According to r2SCAN+rVV10, an O atom (bonded to 2 O) of intact adsorbed O3 on Si0.5Ge0.5(100)-(2×1):H with one H per dimer atom (adsorption density 0.82 nm⁻²) (remark: one random arrangement of the alloy; at best metastable, as a reacted form is lower; a bond of the surface opens) has a shortest O-O bond distance of 1.47 angstrom, a longest O–O bond length of 1.48 angstrom and a z coordinate relative to the highest non-hydrogen atom of the slab without adsorbate of 2.1 angstrom.